{"compound": "ScMoO4F (110) surface", "space_group": "#12", "system": "10.5 Å thick film", "method": "r2SCAN", "E_vac − E_VBM [eV]": 8.99}
{"compound": "Li2SrSe2 (11-20) surface", "space_group": "#164", "system": "6.4 Å thick film", "method": "HSE12s", "E_vac − E_VBM [eV]": 5.28}
{"compound": "MgPbBr4", "space_group": "#10", "system": "nanosheet, 2 layers thick", "method": "r2SCAN+D3(BJ)", "E_vac − E_VBM [eV]": 6.87}
{"compound": "BiSF", "space_group": "Pnma", "system": "sheet, 1 layer", "method": "rVV10", "E_vac − E_VBM [eV]": 6.06}
{"compound": "ferrous selenate (100) surface", "space_group": "#31", "system": "11.9 Å thick film", "method": "r2SCAN+rVV10", "remark": "not the ground state", "E_vac − E_VBM [eV]": 5.69}
{"compound": "Ba2InO3Cl (100) surface", "space_group": "#129", "system": "8.4 Å thick film", "method": "r2SCAN", "E_vac − E_VBM [eV]": 4.89}
{"compound": "β-RbCrCl3", "space_group": "C2/m", "system": "(110) surface, 12.0 Å film", "method": "HSE06", "remark": "not the ground state", "E_vac − E_VBM [eV]": 5.15}
{"compound": "AuAsO4 (100) surface", "space_group": "#82", "system": "15.1 Å thick film", "method": "HSEsol+SOC", "E_vac − E_VBM [eV]": 9.05}
{"compound": "GaAl2P3 (110) surface", "space_group": "#20", "system": "10.4 Å thick film", "method": "mBEEF", "E_vac − E_VBM [eV]": 5.96}
{"compound": "MgSn4ZnO6", "space_group": "#8", "system": "nanosheet, 2 layers thick", "method": "r2SCAN+D3(BJ)", "remark": "doubtful", "E_vac − E_VBM [eV]": 5.00}
{"compound": "CsClF", "space_group": "I4/mmm", "system": "(110) surface, 12.0 Å film", "method": "HSE06", "E_vac − E_VBM [eV]": 7.13}
{"compound": "Lu2TlF7 (100) surface", "space_group": "#65", "system": "6.9 Å thick film", "method": "PBEsol", "E_vac − E_VBM [eV]": 7.71}